formula; space group; system; functional; remark; result
La4Cu2O; C2/m; -; r²SCAN+rVV10; the magnetic order is undecided; net magnetic moment 0.05 μB per atom
YPd2Al3; P6/mmm; (11-20) surface; r2SCAN; -; surface energy 1.58 J/m²
ZnMoO4; P2/c; -; r²SCAN, of the electrons alone, at long wavelengths; -; "birefringence 0.237; refractive index 2.337"
K2WSe4; Pnma; (010) surface; r²SCAN+rVV10; -; surface energy 0.23 J/m²
CdAsP; Pna21; -; r²SCAN+rVV10; -; "change of the mean refractive index with pressure -2.40 10⁻³ per GPa; largest stress-optic coefficient 49.27 per TPa; largest acousto-optic figure of merit for longitudinal sound 21.31 10⁻¹⁵ s³/kg; largest Brillouin figure n⁷p²/ρv 292 10⁻⁹ m² s/kg"
LaNiSi2; Cmcm; -; G₀W₀@r²SCAN; -; "lifetime of electrons at 2 eV by G0W0 13.2 fs; inelastic mean free path of electrons at 2 eV by G0W0 4.6 nm; inelastic mean free path of electrons at 5 eV by G0W0 1.1 nm; lifetime of holes at 2 eV by G0W0 6.3 fs; inelastic mean free path of holes at 2 eV by G0W0 0.91 nm"
La2ZrO5; No. 62; -; r2SCAN; without LO-TO splitting; highest zone-center phonon frequency 599 cm⁻¹
HfTa3Ga2; Fmm2; -; r2SCAN; -; "ratio of the second-greatest to the greatest of the three principal plasma energies 0.58; share of sunlight that a flat surface absorbs 45 %; transmittance of daylight through a film 10 nm thick 22 %; plasmonic quality −ε1/ε2 at 633 nm 0.00; reflectance at 633 nm 52 %; contrast of the reflectance between polarisations at 633 nm 4 points"
TiMoTc2; No. 225; -; phonons alone in r²SCAN, at 300 K; -; "mean free path of electrons at 300 K in r2SCAN, with any correction for spin-orbit coupling 21.9 nm; phonon-limited resistivity at 300 K in r2SCAN, with any correction for spin-orbit coupling 10.80 μΩ cm"
Dy6Ni2Pb; No. 71; -; r²SCAN, for the best-conducting or the mean polarisation; above a zero of ε1 at 0.25 eV that is too damped to count; energy of the lowest plasmon for the best-conducting or the mean polarisation 13.27 eV
Ti3GeO8; No. 65; -; HSE06, on the structure from r²SCAN; -; electronic permittivity in HSE06 5.50
BaV3O8; No. 11; -; r²SCAN+U; -; formation energy -2.67 eV per atom
Ag2ZnSiO4; No. 7; -; r²SCAN, without spin-orbit coupling, averaged at 300 K, over all directions; -; mean hole mass 4.82 mₑ
CsZnScTe3; Cmcm; -; r²SCAN+rVV10; -; net magnetic moment 0.00 μB per atom
AgZn2GaSe4; No. 121; temperature: 300, grain: 20, mass of: Ag, mass: 63.5; Boltzmann equation in the hybrid HSE06, with Ag's mass set to 63.5; -; "share of the lattice thermal conductivity that is tunnelling between modes at 300 K by the Boltzmann equation in HSE06, with one element's mass changed 3.00 %; share of the heat-carrying phonons' scattering that is by four-phonon collisions at 300 K by the Boltzmann equation in HSE06, with one element's mass changed 19.0 %; free path beyond which half of the heat is carried at 300 K by the Boltzmann equation in HSE06, with one element's mass changed 92.1 nm; lattice thermal conductivity along a at 300 K by the Boltzmann equation in HSE06, with one element's mass changed 4.80 W/(m K); lattice thermal conductivity along b at 300 K by the Boltzmann equation in HSE06, with one element's mass changed 4.80 W/(m K); lattice thermal conductivity along c at 300 K by the Boltzmann equation in HSE06, with one element's mass changed 4.70 W/(m K)"
HfNbC2; No. 166; -; r2SCAN; -; volume 11.8 Å³ per atom